{"formula": "hexagonal gallium nitride", "case": "V_Ga-Mn_Ga associate, charge +1, spin 2, about C1 symmetry, nucleus: Ga with 4 N at 1.93 to 1.96 Å, 6.11 Å from the atom with the most spin", "xc": "HSE06", "remark": "a state with opposed spins is lower; the ground state is unsure; the isotropic part lacks core polarization", "⁶⁹Ga isotropic hyperfine coupling [MHz]": -24.7, "b(⁶⁹Ga) (axial hf term, A∥ = a + 2b) [MHz]": 0.26}